First-principles data

## monoclinic RbAl$_2$Br$_8$ in C2/m
r2SCAN+rVV10 results
average volume of rubidium atoms by Bader partitioning: 29.1 Å^3
average volume of aluminum atoms by Bader partitioning: 5.3 Å^3
average volume of bromine atoms by Bader partitioning: 40.0 Å^3

## SrCaCu in Cmcm
r²SCAN results
average volume of strontium atoms by Bader partitioning: 39.3 Å^3
average volume of calcium atoms by Bader partitioning: 29.1 Å^3
average volume of copper atoms by Bader partitioning: 33.3 Å^3

## monoclinic Ac$_5$Pu$_2$S$_{12}$ in C2/m
r2SCAN+rVV10 results
average volume of actinium atoms by Bader partitioning: 25.4 Å^3
average volume of plutonium atoms by Bader partitioning: 17.9 Å^3
average volume of sulfur atoms by Bader partitioning: 33.0 Å^3

## YAu4ZnAl2 in R-3m
r²SCAN results
average volume of yttrium atoms by Bader partitioning: 15.3 Å^3
average volume of gold atoms by Bader partitioning: 25.5 Å^3
average volume of zinc atoms by Bader partitioning: 11.0 Å^3
average volume of aluminum atoms by Bader partitioning: 8.6 Å^3

## monoclinic NaAg$_2$GeF$_8$ in P2/m
r2SCAN+rVV10 results
average volume of sodium atoms by Bader partitioning: 8.8 Å^3
average volume of silver atoms by Bader partitioning: 17.5 Å^3
average volume of germanium atoms by Bader partitioning: 5.5 Å^3
average volume of fluorine atoms by Bader partitioning: 14.4 Å^3

## trigonal Ti$_3$CAsN in P$\bar{3}$m1
r²SCAN results
average volume of titanium atoms by Bader partitioning: 8.6 Å^3
average volume of carbon atoms by Bader partitioning: 13.2 Å^3
average volume of arsenic atoms by Bader partitioning: 20.6 Å^3
average volume of nitrogen atoms by Bader partitioning: 11.9 Å^3

## rhombohedral NiPd$_3$Sb$_8$ in R$\bar{3}$
r²SCAN results
average volume of nickel atoms by Bader partitioning: 14.4 Å^3
average volume of palladium atoms by Bader partitioning: 19.7 Å^3
average volume of antimony atoms by Bader partitioning: 24.6 Å^3

## monoclinic HfZrTiNi$_3$PdAs$_4$ in Pm
r²SCAN results
average volume of hafnium atoms by Bader partitioning: 13.4 Å^3
average volume of zirconium atoms by Bader partitioning: 13.4 Å^3
average volume of titanium atoms by Bader partitioning: 10.5 Å^3
average volume of nickel atoms by Bader partitioning: 12.8 Å^3
average volume of palladium atoms by Bader partitioning: 17.6 Å^3
average volume of arsenic atoms by Bader partitioning: 20.4 Å^3